[HSE06+BSE] trigonal AgScO₂ (P3m1): n_BSE(589 nm) = 2.376
[HSE06+BSE] rhombohedral sodium yttrium oxide (R-3m): n_BSE(589 nm) = 1.994
[HSE06+BSE] monoclinic NbYPb₂O₆ (C2/m), (001) biaxial strain, ε = +2.4%: n_BSE(589 nm) = 2.638
[HSE06+BSE] stishovite (silicon(IV) oxide) (P4₂/mnm): n_BSE(589 nm) = 1.812 [expt.: refractive index 1.81 (stishovite, at 589 nm, mean index)]
[HSE06+BSE] orthorhombic H₄Hg₂N₂BrCl (Pmm2): n_BSE(589 nm) = 2.132
[HSE06+BSE] cubic NbPbSrNaO₆ (F-43m): n_BSE(589 nm) = 2.252
[HSE06+BSE] hexagonal delafossite CuScO₂, [11-20]–[1-100] shear strain: +3%: n_BSE(589 nm) = 2.500
[G0W0+BSE] AlN (F-43m), at 9 GPa: n_BSE(589 nm) = 2.171 [expt.: AlN (P63mc) at ambient pressure: refractive index 2.11 (at 1550 nm, 300 K)]